{"formula": "CdP2O6", "sg": "P-31m", "xc": "r2SCAN+D4", "remark": "without LO-TO splitting", "highest optical phonon frequency at Γ [cm⁻¹]": 902}
{"formula": "Au4Cd2La5Y", "sg": "I4mm", "case": "on the lattice of La5YAu4Zn2", "xc": "MACE-MPA-0 (machine-learned potential)", "remark": "without LO-TO splitting", "highest optical phonon frequency at Γ [cm⁻¹]": 127}
{"formula": "KCuO", "sg": "I4/mmm", "case": "+3% biaxial strain in the (001) plane, other dimensions held", "xc": "SevenNet-l3i5 (machine-learned potential)", "remark": "without LO-TO splitting", "highest optical phonon frequency at Γ [cm⁻¹]": 543}
{"formula": "Ag2Ca3P4Zn2", "sg": "P-3m1", "xc": "r²SCAN", "remark": "without LO-TO splitting", "highest optical phonon frequency at Γ [cm⁻¹]": 303}
{"formula": "Co2ZrGe2", "sg": "I4/mmm", "xc": "r²SCAN", "remark": "without LO-TO splitting", "highest optical phonon frequency at Γ [cm⁻¹]": 332}
{"formula": "In2Lu6O", "sg": "Fm-3m", "xc": "r²SCAN", "remark": "without LO-TO splitting", "highest optical phonon frequency at Γ [cm⁻¹]": 327}
{"formula": "PtWZr6", "sg": "I4/mmm", "case": "at 4.5 GPa", "xc": "PET-OMAD-S (machine-learned potential)", "remark": "without LO-TO splitting", "highest optical phonon frequency at Γ [cm⁻¹]": 202}
{"formula": "AgAt4In", "sg": "I-4", "xc": "r²SCAN", "remark": "without LO-TO splitting", "highest optical phonon frequency at Γ [cm⁻¹]": 152}